* bare Ru(0001) versus amorphous SiO2 with 4.1 F per nm², initial uptake of bis(cyclopentadienyl)ruthenium with no inhibitor, precursor at 10 Pa: transition-state theory on r2SCAN+rVV10 (no better than guessing on published processes) (remark: this method missed its lab check on sticking probabilities; first steps on ideal surfaces, not a film's selectivity; one patch of a glass that a learned potential made; the limits are for a further step that takes 1 s or no time; the slab has a lower form; this approach missed its lab check on selectivity; uptake on Ru(0001) may be too high) lower bound on log10[r(Ru(0001))/r(fluorinated SiO2)] at 150 °C 37.9, lower bound on log10[r(Ru(0001))/r(fluorinated SiO2)] at 250 °C 31.3, lower bound on log10[r(Ru(0001))/r(fluorinated SiO2)] at 350 °C 26.9, upper limit of log10[r(Ru(0001))/r(F-terminated SiO2)] at 150 °C 48.8, upper limit of log10[r(Ru(0001))/r(F-terminated SiO2)] at 250 °C 42.6, upper limit of log10[r(Ru(0001))/r(F-terminated SiO2)] at 350 °C 38.3
* amorphous Al2O3 surface bearing 7.2 OH groups per nm², reaction O-H* + MoF6 → O-MoF5* + HF at a full inhibitor layer of ethanol (bound by EtOH + OH* → C2H5O* + H2O; 5.4 per nm²), 10 Pa gas pressure, 1.11 nm² cell: transition-state theory on optB88-vdW//r2SCAN+rVV10 (remark: not checked against measurements; from a constrained structure, not a true saddle; one patch of a glass that a learned potential made; the slab has a lower form; with estimated vibrations) log10 of the net rate per site in s⁻¹ at 250 °C, ignoring competing reactions -1.1, log10 of the net rate per site in s⁻¹ at 400 °C, ignoring competing reactions -1.1, log10 of the net rate per site in s⁻¹ at 550 °C, ignoring competing reactions -1.0
* clean Ru(0001) surface, reaction MoO2(acac)2 → MoO2(acac)* + acac* (MoO2(acac)2 = bis(acetylacetonato)dioxomolybdenum), 10 Pa gas pressure, 1.57 nm² cell: transition-state theory on rev-vdW-DF2//r2SCAN+rVV10 (remark: this method missed its lab check on sticking probabilities; a bond of the adsorbed molecule is much longer than in the gas; a higher saddle may lie on the way; an unconfirmed saddle; with estimated vibrations) log10 of the net rate per site in s⁻¹ at 150 °C, ignoring competing reactions 4.1, log10 of the net rate per site in s⁻¹ at 250 °C, ignoring competing reactions 3.8, log10 of the net rate per site in s⁻¹ at 350 °C, ignoring competing reactions 3.3, log10 of the net rate per site in s⁻¹ at 450 °C, ignoring competing reactions 2.9
* Si(100)-(2×1), with one Cl on each dimer atom, reaction SnCl4 → SnCl3* + Cl* (opening one of the surface's Si-Si bonds), 1.18 nm² cell, gas at 10 Pa: transition-state theory on rev-vdW-DF2//r2SCAN+rVV10 (remark: this method missed its lab check on sticking probabilities; an approximate top, which may be no true saddle; its electronic state is in doubt; the product can fall back, so it assumes a further step that takes 1 s; with estimated vibrations) log10 of the net rate per site in s⁻¹ at 150 °C, ignoring competing reactions -26.4, log10 of the net rate per site in s⁻¹ at 250 °C, ignoring competing reactions -23.8, log10 of the net rate per site in s⁻¹ at 350 °C, ignoring competing reactions -22.0, log10 of the net rate per site in s⁻¹ at 450 °C, ignoring competing reactions -20.7
* clean Ir(111) surface, reaction Ru(EtCp)2 → Ru(EtCp)* + EtCp* (Ru(EtCp)2 = bis(ethylcyclopentadienyl)ruthenium) at a full inhibitor layer of aniline (bound by aniline → aniline*; 1.3 per nm²), surface cell area 1.59 nm²: r2SCAN+rVV10 (remark: not checked against measurements; from a constrained structure, not a true saddle; the top may be a constrained point on the way into the layer) ΔE_TS (vs. separated reactants) -0.61 eV, transition-state energy difference between the inhibited and uninhibited surfaces (inhibited − uninhibited, each at its best site) 1.79 eV
* α-cristobalite SiO2(101) with 4.9 NH2 per nm², reaction N-H* + Hf(MeCp)2Me(OMe) → N-Hf(MeCp)2(OMe)* + CH4 (Hf(MeCp)2Me(OMe) = methoxo(methyl)bis(methylcyclopentadienyl)hafnium), 1.63 nm² cell, gas at 10 Pa: transition-state theory on r2SCAN+rVV10 (remark: this method missed its lab check on sticking probabilities; the slab has a lower form; the surface is metastable, as it has a lower form; with estimated vibrations) log10 of the net rate per site in s⁻¹ at 150 °C, ignoring competing reactions -8.9, log10 of the net rate per site in s⁻¹ at 250 °C, ignoring competing reactions -8.1, log10 of the net rate per site in s⁻¹ at 350 °C, ignoring competing reactions -7.5, log10 of the net rate per site in s⁻¹ at 450 °C, ignoring competing reactions -7.0
* amorphous InGaZnO4 surface bearing 6.9 OH groups per nm², reaction [C6H6N]* + Ru(tmm)(CO)3 → [C6H6N]Ru(tmm)(CO)2* + CO (Ru(tmm)(CO)3 = tricarbonyl(trimethylenemethane)ruthenium) at a full inhibitor layer of aniline (bound by aniline + OH* → C6H6N* + H2O; 4.3 per nm²), surface cell area 1.16 nm²: r2SCAN+rVV10 (remark: not checked against measurements; from a constrained structure, not a true saddle; one patch of a glass that a learned potential made; the slab has a lower form) ΔE_TS (vs. separated reactants) 3.41 eV, activation energy from the adsorbed state 4.00 eV
* disordered RuO2 layer on Ru(0001), with 3.8 OH per nm² (a model of ruthenium's native oxide), H2O adsorbed on a full inhibitor layer of (dimethylamino)trimethylsilane (bound by SiMe3(NMe2) + H* → SiC3H9* + C2H7N; 2.5 per nm²), surface cell area 1.57 nm²: rev-vdW-DF2//r2SCAN+rVV10 (remark: r2SCAN+rVV10 missed its lab check on layers' densities and losses; its electronic state is in doubt; one patch of a glass that a learned potential made) molecular adsorption energy (negative if bound) -0.75 eV